DFT results

MnCoCaGe$_{2}$ [I$\bar{4}$m2], (001)-plane biaxial strain: +1% by GGA-PBEsol (remark: without LO-TO splitting) → top optical phonon 300 cm⁻¹
zinc-blende MgTe by optB88-vdW (remark: without LO-TO splitting) → top optical phonon 233 cm⁻¹ [expt.: MgTe (phase not stated): zone-centre TO phonon = 235 cm⁻¹ (300 K, Raman spectroscopy)]